Calculated properties

1. h-BN, Al_B–Si_B center, at the measured lattice, charge -1: r2SCAN average partial charge from Bader analysis of 2 boron atoms 3.0 Å away from the defect center 2.22 e, atoms-in-molecules (AIM) charge of one nitrogen atom 3.1 Å from the defect's center -2.31 e, average partial charge from Bader analysis of 2 nitrogen atoms 3.2 Å away from the defect center -2.22 e, atoms-in-molecules (AIM) charge of one boron atom 3.3 Å from the defect's center 2.22 e, atoms-in-molecules (AIM) charge of one boron atom 3.7 Å from the defect's center 2.22 e, atoms-in-molecules (AIM) charge of one boron atom 3.8 Å from the defect's center 2.21 e
2. In-Ga-Zn oxide (amorphous, 3:1:1 metal atomic ratio), Zn atom (bonded to 3 O; to 4 O without the defect; 3.50 Å from the defect) at an O vacancy with one H 3.9 Å away (charge -1; as H on metal; the missing O was bonded to 2 In and 1 Zn; the metals nearest to the vacant site are Ga at 1.1 Å, Zn at 1.8 Å, Zn at 2.0 Å, In at 3.3 Å and Zn at 3.4 Å): r2SCAN (remark: not checked against measurements; a learned potential made the glass; it may ionize in a larger cell; metals trap two of the electrons, and in HSE06 such forms are almost never as stable as charge +1; without the cell's charged background, about 0.2 eV higher per unit of positive charge; with the core hole its sign may differ) Zn 1s binding energy shift without final-state effects, relative to the Zn average in the defect-free film 0.13 eV, ΔEB(Zn 1s, initial state) with respect to the same site in the defect-free cell 0.23 eV
3. gaseous Al(EtCp), name: (ethylcyclopentadienyl)aluminium: binary-encounter-Bethe (BEB) theory on G0W0 levels//ωB97X-D3(BJ) (remark: not checked against measurements) total EI cross section (8 eV) 0.0561 Å², total EI cross section (10 eV) 1.20 Å², total EI cross section (12 eV) 2.64 Å², total EI cross section (15 eV) 5.15 Å², total EI cross section (20 eV) 9.87 Å², total EI cross section (30 eV) 16.2 Å²
4. gaseous ICl, name: iodine monochloride: G0W0@ωB97X-D3(BJ)//ωB97X-D3(BJ) (remark: not checked against measurements) ionization energy of occupied level 4, counted from the highest, degenerate levels grouped 21.7 eV, ionization energy of occupied level 5, counted from the highest, degenerate levels grouped 26.3 eV
5. AlN(0001), with three F for every four top Al atoms, reaction Al* + F* + Si(CH3)3(OCH3)(g) → Al(OCH3)* + SiF(CH3)3(g) at a top Al atom (originally bonded to 3 N and 3 F), 1.33 nm² cell: RPBE//r²SCAN+rVV10 (remark: not checked against measurements; the polar slab has an unscreened field) reaction energy of the ligand uptake step -0.64 eV
6. F-terminated diamond(100)-(2×1) with one F per dimer atom, etch step (*C)2CF2 + H(g) → (*C)CHF2 + *C• (H• breaking the C-C back bond; once the site has reacted with 1 F2), 1.01 nm² cell: RPBE//r²SCAN+rVV10 (remark: not checked against measurements) E_ads of the reactant prior to reaction (more negative = stronger binding) 0.04 eV, reaction energy from the separated reactants to the product -1.93 eV, reaction energy from the separated reactants to the product, at the best site found -2.56 eV
7. Si–H oxidation reaction between SiH2(OH)-H and H2O2 in water, 3 further explicit waters, etchant at 1 mol/L, multistep oxidation: B3LYP-D4/C-PCM (remark: this method missed its lab check) ΔG at 25 °C from the lower to the upper of the two points defining the ωB97M-V barrier 108.1 kJ mol⁻¹
8. hexagonal La2O3 (space group P-3m1), Cu_La, charge +1, spin 1/2, about C1 symmetry, nucleus: La with 7 O at 2.34 to 2.82 Å, 2.73 Å from the atom with the most spin: r²SCAN on HSE06 geometries (remark: a lower, rearranged state exists; the isotropic part lacks core polarization) ¹³⁹La Fermi contact hyperfine coupling -12.4 MHz, anisotropic ¹³⁹La hyperfine coupling constant b (A∥ = a + 2b) -1.09 MHz
9. Al(C2H5)2I + HI → Al(C2H5)I2 + C2H6 (gas-phase protonolysis): transition-state theory with Eckart tunneling on ωB97M-V//ωB97X-D3(BJ) (remark: this method missed its lab check on rates) log10 of the bimolecular rate constant in cm³/(molecule·s) at 100 °C (high-pressure limit) -15.5, log10 of the bimolecular rate constant in cm³/(molecule·s) at 200 °C (high-pressure limit) -15.1, log10 of the bimolecular rate constant in cm³/(molecule·s) at 300 °C (high-pressure limit) -14.8, log10 of the bimolecular rate constant in cm³/(molecule·s) at 400 °C (high-pressure limit) -14.6
10. sphalerite-type Al0.75Sc0.25N with P on 2.08% of the anion positions, stress-free, one quasi-random Al36Sc12PN47 cell: r2SCAN (remark: not checked against measurements) unit-cell edge length a 4.517 Å
11. In-Ga-Zn oxide (amorphous, 4:1:1 metal atomic ratio), In atom (bonded to 5 O; 3.20 Å from the defect) at an O vacancy (charge +2; the missing O was bonded to 2 In and 1 Zn; nearest metals Zn at 1.9 Å, In at 1.9 Å, In at 2.3 Å, In at 3.1 Å and In at 3.2 Å): LAK on r²SCAN geometries (remark: such values missed their lab check, which had only other elements; a learned potential made the glass) quadrupole coupling constant C_Q of ¹¹⁵In -225 MHz
12. α-cristobalite SiO2(101) with 4.9 single silanols per nm², band of the bend of OH bonded to Hf and Si (mixed with the Si-O stretch of OH bonded to Si; bend of OH bonded to Si; the higher in wavenumber of 2 such; 2 modes per cell) at the reacting site before the step Hf-O-H* + GaMe3 → Hf-O-GaMe2* + CH4 (earlier: HfCl4 binds at O-H and loses Cl as HCl, then H2O replaces the grafted group's Cl with OH, releasing HCl (three times)), 1.6 nm² cell: PBEsol (remark: not checked against measurements; rough, from few k-points) IR intensity per cell summed over both in-plane directions 430 km/mol
13. single interstitial Zn atom in a-La2O3, charge +2, mean over cells: r2SCAN (remark: a learned potential made the glass) Bader charge of Zn at the migration saddle point 1.17 e, saddle-point net spin moment for migration 0.0 Bohr magnetons, NN distance of Zn (migration transition state, TS) 1.86 Å, elastic strain energy of the glass network at the migration transition state 3.12 eV
14. zinc-blende SiGe, Sn_Ge–V_Si center, an ordered alloy, charge 0, spin 1, about C3v symmetry, nucleus: Si with 4 Ge at 2.39 to 2.41 Å, 2.4 Å from the atom with the most spin, mean of 6 alike: HSE06 (remark: the ground state is unsure; probably depends on the cell's size; the isotropic part lacks core polarization) isotropic hyperfine constant a(²⁹Si) -3.50 MHz, A_dip(²⁹Si) (A∥ = A_iso + 2A_dip) -2.41 MHz
15. a-GaZnO (Ga:Zn = 1:1), O atom (neighbours Ga at 1.81 Å (which has 4 O), Zn at 1.89 Å (4 O), Ga at 1.90 Å (3 O); 2.96 Å from the defect) at an O vacancy (charge 0; the missing O was bonded to 1 Ga and 2 Zn; nearest metals Ga at 1.5 Å, Zn at 1.8 Å, Zn at 2.1 Å, Ga at 2.8 Å and Ga at 3.3 Å): r²SCAN with half a core hole (remark: such values missed their lab check; a learned potential made the glass) oxygen K-edge absorption threshold shift ΔE relative to the same atom in the absence of the defect -0.98 eV, shift of the intensity-weighted mean energy of the O K-edge absorption vs. the same atom with the defect absent -0.13 eV
16. β-ZrF4(100) with one added ZrF4 unit, reaction Zr* + 4 F* + Htfac(g) → ZrF3(tfac)(g) + HF(g) (tfac = trifluoroacetylacetonate) at the added Zr atom (originally bonded to 6 F), 1.54 nm² cell: rev-vdW-DF2//r²SCAN+rVV10 (remark: r2SCAN+rVV10 missed its lab check on which materials etch) overall reaction energy per atom removed 1.33 eV